Crystal; Theory; Valence band step from the substrate to the film [eV]; Conduction band step from the substrate to the film [eV]
R-3m Al4C3(0001) on P63mc ZnO(0001)A; r2SCAN+rVV10 with HSE06 band edges; 1.96; 1.58